[TM] MgY2S3 (P-3m1): DOS within ~0.2 eV of EF = 0.275 states/eV per atom